Simulation summary

Crystal, Space group, System, Method, Remark, Result
aqueous cleavage of the Ge-N bond of Ge(OH)3-NHGeH3 (a cluster model of germanium oxynitride) by HF2⁻, -, "3 added explicit waters, c(etchant) = 1 mol/L, along the associative path", B3LYP-D4/C-PCM, this method missed its lab check, Gibbs free energy increase at 25 °C between the two points that define the ωB97M-V barrier 39.0 kJ mol⁻¹
"three-pulse thermal ALD process for IrAl with Ir(CH₂CHCH₂)(CO)₃ first, Al(CH₃)₂Cl second and H₂ third on Al- and Ir-co-terminated IrAl(110)", -, "doses: 10 Pa for 2 s then 100 Pa for 10 s then 100 Pa for 10 s, with 5 s purges", a mean-field microkinetic model on r²SCAN+rVV10//rev-vdW-DF2 (worse than guessing on published processes), "this model missed its lab check; growth from the precursor alone may be false; the model has no sink for the precursor's carbon, so any that stays limits growth; no growth of IrAl, with solid C favoured; that may be false, as this functional puts deposition too far uphill; not yet steady", net Al deposition per ALD cycle at 100 °C 0.00 atoms/nm²; net Ir deposition per ALD cycle at 100 °C 0.010 atoms/nm²
SiH₃N(CH₃)₂ adsorbed on Ni-terminated δ-Ni₂Si(100) (axes b < a < c), -, -, RPBE//rev-vdW-DF2, "the same calculation in rev-vdW-DF2 missed its lab check on binding energies; some starts fell apart, so it may be short-lived", free energy of adsorption with harmonic vibrational contributions at 200 °C and 10 Pa 0.30 eV; free energy of adsorption with harmonic vibrational contributions at 300 °C and 10 Pa 0.60 eV; free energy of adsorption with harmonic vibrational contributions at 400 °C and 10 Pa 0.90 eV
non-crystalline In–Ga–Zn oxide with [In]:[Ga]:[Zn] = 1:1:2, -, "Ga atom (bonded to 4 O at 1.83 to 1.90 Å) (the lower in coupling of 2 such), defect-free, melt-quenched sample 5", HSE06 on r²SCAN geometries, such values missed their lab check; a learned potential made the glass, ⁷¹Ga quadrupole coupling constant (C_Q) -14.2 MHz
clean Mo(110), -, "tetrakis(dimethylamido)hafnium adsorbed on a full inhibitor layer of acetylacetone (enol) (bound by Hacac → C5H7O2* + ½ H2; 3.3 per nm²), less one molecule per cell,, 1.54 nm² surface unit cell", r²SCAN+rVV10, not checked against measurements, molecular adsorption energy (negative if bound) -0.83 eV
alpha-Al2O3, R-3c, "Bi on Al's site, neutral, 1e20 defects/cm³", PBEsol (partly with r²SCAN force constants) + T-matrix and Boltzmann transport, the same calculation in r2SCAN missed its lab check, defect contribution to the mean phonon scattering rate at 2 THz 13 ns⁻¹; defect contribution to the mean phonon scattering rate at 3 THz 500 ns⁻¹; defect contribution to the mean phonon scattering rate at 4 THz 180 ns⁻¹; defect contribution to the mean phonon scattering rate at 6 THz 120 ns⁻¹; defect contribution to the mean phonon scattering rate at 8 THz 150 ns⁻¹; defect contribution to the mean phonon scattering rate at 12 THz 210 ns⁻¹
hexagonal WRh₃, P6₃/mmc, -, LAK, not checked against measurements, areal ballistic conductance for transport normal to the (0001) plane 0.772 ×10¹⁵ S/m²; areal ballistic conductance for transport normal to the (101̄0) plane 0.609 ×10¹⁵ S/m²; areal ballistic conductance for transport normal to the (112̄0) plane 0.598 ×10¹⁵ S/m²; areal ballistic conductance for transport normal to the (101̄1) plane 0.768 ×10¹⁵ S/m²; average Sharvin conductance per unit area over all plane orientations 0.711 ×10¹⁵ S/m²
amorphous InGaZnO₄ quenched at 3 K/ps, -, "O atom (bonded to 1 In, 1 Ga and 2 Zn; 2.50 Å from the defect) at an O vacancy holding one H (charge +1; as H on metal; the missing O was bonded to 2 Ga and 1 Zn; nearest metals Ga at 1.7 Å, Zn at 1.8 Å, Ga at 2.1 Å, Zn at 3.6 Å and In at 3.6 Å)", r2SCAN meta-GGA, such values missed their lab check; a learned potential made the glass; includes a lasting rearrangement of the glass, ¹⁷O C_Q -3.65 MHz; EFG asymmetry parameter η 0.52
the aqueous cleavage of the Si-N bond of Si(NH2)3-NH2 (a cluster model of silicon nitride) by HF with H3PO4, -, "3 further explicit waters, etchant at 1 mol/L, its parts already together, associative path", r²SCAN-D4/SMD//B3LYP-D4, this method missed its lab check, TS4 Gibbs energy ΔG referenced to the separate reactants at 25 °C (Si–N bond rupture) -117.5 kJ mol⁻¹; free energy of the product complex with respect to the isolated reactants at 25 °C -176.3 kJ mol⁻¹
tetragonal Ti₂N (dititanium nitride), P4₂/mnm, "Si diffusion by exchange with a vacancy, substitutional on the Ti site, paired with V_Ti", PBEsol on r²SCAN geometries, not checked against measurements, binding energy of the solute–vacancy pair (positive values mean binding) 0.50 eV
oxygen vacancy in amorphous indium–zinc oxide (In:Zn atomic ratio 1:1), -, "Δμ = 0 relative to ½O₂, E_F = CBM, sample 5 with 162 atoms", HISS, a learned potential made the glass; not checked against measurements; corrected for the glass's own relaxation, "site-minimum formation energy, charge +2 2.51 eV"
rhombohedral perovskite lanthanum aluminate, -, point defect Tiᵢ, r2SCAN meta-GGA, the guest may have taken a host atom's site, "nearest-neighbour Ti–O distance, charge state +4 1.80 Å"
AlF₂(ads) → AlF(ads) + F(ads) on the Ir(111) surface, -, -, optB88-vdW//rev-vdW-DF2, the same calculation in rev-vdW-DF2 missed its lab check, "E_TS − E_IS, with the adsorbed reactant as initial state 1.29 eV"
non-crystalline In–Ga–Zn oxide with [In]:[Ga]:[Zn] = 3:1:2, -, "Zn atom (bonded to 4 O; to 5 O without the defect; 2.20 Å from the defect) at an O vacancy (charge +2; the missing O was bonded to 1 In and 3 Zn; nearest metals Zn at 2.2 Å, In at 2.3 Å, Zn at 2.5 Å, Zn at 2.5 Å and Zn at 3.4 Å)", r2SCAN meta-GGA, such values missed their lab check; a learned potential made the glass, ⁶⁷Zn C_Q 25.3 MHz; EFG asymmetry parameter η 0.56
α-cristobalite SiO2(101) with 4.9 single silanols per nm², -, "Hf atom (in C9H23HfN2O; bonded to O and 2 N, and to 2 O of the surface) of the adsorbed product of the step O-Hf(NEtMe)3* + iPrOH → O-Hf(NEtMe)2(OiPr)* + HNEtMe (earlier: Hf(NEtMe)4 binds at O-H and loses NEtMe as HNEtMe), coverage 0.61 per nm²", r²SCAN ΔSCF on r²SCAN+rVV10 geometries, "its lab check passed, but had no case like this; its calibration, in a metal, may not carry over; the product may have lower forms; less sure for a transition metal in a compound", Hf 4f7/2 XPS binding energy referred to the vacuum level of the surface before adsorption and calibrated to a single measured peak 21.10 eV
C2H4 adsorbed on Al-terminated θ-CuAl2(001) precovered with 10.9 N per nm², -, 1.46 nm² cell, rev-vdW-DF2, the surface itself rearranges; may include a further rebuilding of the surface, q_ads (Bader) -1.41 e; work function shift upon adsorption 0.38 eV; highest harmonic vibrational frequency of the adsorbate 2947 cm^-1
gaseous Me2CO, -, name: acetone, ωB97M-V//ωB97X-D3(BJ), -, O 2p component of the MO emptied upon vertical ionization 71 %; C 2p component of the MO emptied upon vertical ionization 22 %; hole-orbital RMS radius (vertical ionisation) 1.4 Å
the gas-phase reaction GeCl3(NMe2) → GeHCl3 + MeN=CH2, -, -, r²SCAN-D4//PBE0-D3(BJ), not checked against measurements, single-step barrier height in enthalpy at 298 K 287.1 kJ mol⁻¹
gas-phase reaction Al(nacnac)3 → Al(nacnac)2 + nacnac, -, "nacnac: N,N'-dimethyl-2,4-pentanediiminato", PBE0-D3(BJ), -, "d(Al-N) to the leaving ligand in the reactant 2.058 Å; total bond order to the leaving ligand (Wiberg-Mayer analysis) 0.93; Bader charge of the leaving ligand in the reactant -0.84 e; bond snapping energy (electronic, unrelaxed fragments) 517 kJ mol⁻¹"
sphalerite-type AlN with Cr occupying 41.7% of the cation sublattice, -, "σ = 0, single SQS configuration, Al₂₈Cr₂₀N₄₈", r2SCAN meta-GGA, "not checked against measurements; an electronic state is unsure; a structure has almost no gap, so the k-mesh may be too coarse", ΔE relative to wurtzite -6.8 meV per formula unit
gas-phase oxidative addition RhCp(CO) + CH4 → RhH(CH3)Cp(CO), -, -, PW6B95-D3(BJ)//ωB97X-D3(BJ), the same calculation in ωB97M-V missed its lab check on transition metals' reaction enthalpies, enthalpy change from reactants to products at 298 K -57.3 kJ mol⁻¹
amorphous Al₂O₃ layer on the ZnO(112̄0) substrate, -, model's 3 Al atoms bonded to six O in the amorphous Al2O3 in a stack, PBEsol on HSE06 geometries, atoms' shifts narrowly missed their lab check; one small model of the interface; the frozen core made Al's shifts 12% off in test molecules, average initial-state Al 2p core-level shift relative to the mean binding energy inside the amorphous Al₂O₃ 0.00 eV; lowest initial-state Al 2p BE shift with respect to the average line position inside the a-Al₂O₃ -0.08 eV; max. initial-state Al 2p BE shift (vs. mean BE inside the a-Al₂O₃) 0.17 eV
dissociation of adsorbed SiH₂ into adsorbed SiH and H on Ni/Si-terminated NiSi(010) (b < a < c setting), -, -, harmonic transition-state theory on rev-vdW-DF2, this method missed its lab check on barriers; the saddle has no imaginary mode on a rigid slab, log₁₀ of the forward rate constant k_f (s⁻¹) at 200 °C 11.5; log₁₀ of the forward rate constant k_f (s⁻¹) at 300 °C 11.7; log₁₀ of the forward rate constant k_f (s⁻¹) at 400 °C 11.9; log10 of the backward rate constant in site⁻¹ s⁻¹ at 300 °C and unit coverages 10.1
water attack on cluster-modeled SiO₂ (Si(OSiH₃)(OH)₂-OSiH₃) with Si-O bond rupture in aqueous solution, -, "3 additional explicit water molecules, pure water, associative mechanism", PBE0-D3(BJ)/SMD//B3LYP-D4, "this method missed its lab check; in ωB97M-V/SMD it lies below a neighboring minimum, so is no barrier from that side", "activation free energy from the separated reactants to the first transition state (Si–O bond formation) at 25 °C 54.1 kJ mol⁻¹; G_rel of the 2nd TS (2 H transfers, T = 25 °C, zero at isolated reactants) 79.1 kJ mol⁻¹; ΔG‡ for H transfer via TS3 measured from the separated reactants at 25 °C 75.9 kJ mol⁻¹; TS4 Gibbs energy ΔG referenced to the separate reactants at 25 °C (Si–O bond rupture) 80.1 kJ mol⁻¹"